First-principles data

rearranged form of amorphous Si3N4 with NH2 and NH, one impact of a neutral 50 eV Ar atom, incident along the normal, on a line that passes 1.32 Å from N 3.1 Å below the top and 1.86 Å from N 2.8 Å below the top, slab at 0 K, at the moment of the greatest force on the projectile / r²SCAN molecular dynamics (remark: one trajectory, not a mean; a learned potential made the glass) / force F exerted on the projectile 70.2 eV/Å / distance r from the incident particle to the nearest Si atom 1.41 Å / instantaneous projectile kinetic energy 13.24 eV
amorphous SiO2 with 4.1 Si-CH3 per nm², one impact of a neutral 25 eV Kr atom, incident along the normal, aimed at a point 0.1 Å from the highest Si atom, on a line that passes 1.28 Å from H 1.7 Å above the top and 1.40 Å from C 0.8 Å above the top, slab at 0 K, at the moment of the greatest force on the projectile / r²SCAN molecular dynamics (remark: one trajectory, not a mean; a learned potential made the glass) / force F exerted on the projectile 25.3 eV/Å / distance r from the incident particle to the nearest Si atom 1.80 Å / instantaneous penetration depth of the projectile from the topmost host atom (negative above it) -1.14 Å